{"compound": "TaNb2CN2", "space_group": "C2", "method": "LDA", "formation enthalpy [eV atom⁻¹]": -1.16}
{"compound": "PbSn", "space_group": "#166", "method": "PET-OMat-S (machine-learned potential)", "formation enthalpy [eV atom⁻¹]": 0.03}
{"compound": "indium monotelluride", "space_group": "#160", "experimental value": "InTe (I4/mcm): formation enthalpy = -17.2 kcal/mol (298 K)", "method": "PBE+D3+SOC", "remark": "doubtful: it includes the strain energy of another functional's geometry", "formation enthalpy [eV atom⁻¹]": -0.34}
{"compound": "Fe₃Pt₂Ni₃", "space_group": "#115", "method": "PET-OMat-S (machine-learned potential)", "formation enthalpy [eV atom⁻¹]": -0.15}
{"compound": "V₂Se₅", "space_group": "#65", "method": "PET-OMat-S (machine-learned potential)", "formation enthalpy [eV atom⁻¹]": -0.27}
{"compound": "LuAP", "space_group": "#8", "method": "PBE", "formation enthalpy [eV atom⁻¹]": -3.27}
{"compound": "ZrTi₂N₃", "space_group": "#139", "method": "optB86b-vdW", "formation enthalpy [eV atom⁻¹]": -1.91}
{"compound": "SnSi₂GeO₈", "space_group": "#2", "method": "MACE-MPA-0 (machine-learned potential)", "formation enthalpy [eV atom⁻¹]": -2.22}
{"compound": "tetradymite-type Sb₂SeTe₂", "method": "LDA", "formation enthalpy [eV atom⁻¹]": -0.20}
{"compound": "VSiC₂", "space_group": "#156", "method": "r2SCAN", "formation enthalpy [eV atom⁻¹]": -0.08}
{"compound": "Zn7S2Se5", "space_group": "R3m", "method": "LDA", "formation enthalpy [eV atom⁻¹]": -0.75}
{"compound": "PtNiGeSi", "space_group": "P21/m", "method": "PET-OMat-S (machine-learned potential)", "formation enthalpy [eV atom⁻¹]": -0.47}